First-principles data

| crystal | space group | method | result | lab value |
|---|---|---|---|---|
| Br1 C3 Ta3 Ti2 | P-3m1 | DFT-r2SCAN | volume per atom 14.0 Å³ per atom | - |
| C2 Ta1 Ti1 | R-3m | DFT-r2SCAN | net magnetization 0.00 μ_B/atom | - |
| full-Heusler Cu2MnSn | - | DFT-r2SCAN | largest atom-resolved magnetic moment 3.98 Bohr magnetons; magnetisation μ_0M 0.81 T; abs(P(E_F)) 21 %; E(lowest non-FM order) − E(FM) 78 meV per magnetic atom | ordered moment = 4.1 μB (Heusler, for Mn), saturation moment per atom = 1.02 μB |
| Rb3LuBr6 | P21/c | DFT-HSE06 | computed E_g^dir 5.83 eV | - |
| As2 Cd1 Cu1 La1 | P3m1 | DFT-r2SCAN | volume per atom 23.3 Å³ per atom | - |
| I9 K4 Rb5 | P4/m | r²SCAN+rVV10 | volume per atom 52.0 Å³ per atom | - |
| K4 O5 Te1 | I4 | r²SCAN+rVV10 | crystallographic density D_x 3.49 g cm⁻³; ΔE vs. competing phases -63 meV atom⁻¹; E_coh 3.70 eV per atom | - |
| La1 O1 Sc1 Se2 | P21/m | r²SCAN+rVV10 | volume per atom 22.5 Å³ per atom | - |